Simulation summary

methylated amorphous SiO₂ as a model for SiOCH, with 2.8 Si–CH₃ nm⁻² and 1.4 OH nm⁻², reaction O-H* + Ru(EtCp)2 → O-Ru(EtCp)* + EtCpH (Ru(EtCp)2 = bis(ethylcyclopentadienyl)ruthenium) at a full inhibitor layer of 1,3-dimethylimidazol-2-ylidene (bound by IMe + H* → C5H9N2*; 0.7 per nm²), 1.45 nm² cell, gas at 10 Pa | transition-state theory on r2SCAN+rVV10 (remark: not checked against measurements; one patch of a glass that a learned potential made; the slab may have a lower form; with estimated vibrations) | log10 of the net rate per site in s⁻¹, ignoring competing reactions (150 °C) -20.7 | log10 of the net rate per site in s⁻¹, ignoring competing reactions (250 °C) -15.9 | log10 of the net rate per site in s⁻¹, ignoring competing reactions (350 °C) -12.8